Computed values

crystal  space group  case  method  result
ordered In0.25Ga0.75P0.25Sb0.5As0.25  #25  ε_[001] = -1%, uniaxial  DFT-HSE06  longest P–X distance (X = first-shell neighbor) 2.563 Å; average transverse strain 0.317 %
silicon phosphide (SiP)  #12  ε_[010] = +3%, uniaxial  r2SCAN+D3(BJ)  longest P–X distance (X = first-shell neighbor) 2.297 Å; average transverse strain -1.007 %
Al3As4GaIn2P2  #8  pressure: 1 GPa  DFT-HSE06  longest P–X distance (X = first-shell neighbor) 2.547 Å; dilatation ΔV/V -1.335 %
Mg2N3P  #36  ε_[001] = -1%, uniaxial  DFT-r2SCAN  longest P–X distance (X = first-shell neighbor) 1.687 Å; average transverse strain 0.264 %
ordered NbAs0.25P0.75  #5  +0.75% (001) biaxial strain  DFT-r2SCAN  longest P–X distance (X = first-shell neighbor) 2.595 Å; strain component in the direction normal to (001) -0.320 %
ordered In0.2Ga0.2Al0.6P  #44  +0.5% (001) biaxial strain  DFT-r2SCAN  longest P–X distance (X = first-shell neighbor) 2.525 Å; strain component in the direction normal to (001) -0.493 %
ordered Ga0.8Al0.2P0.8Sb0.2  #44  -  DFT-HSE06  longest P–X distance (X = first-shell neighbor) 2.399 Å
AsNbP2Ta2  #38  ε_[001] = -3%, uniaxial  DFT-r2SCAN  longest P–X distance (X = first-shell neighbor) 2.547 Å; average transverse strain 0.820 %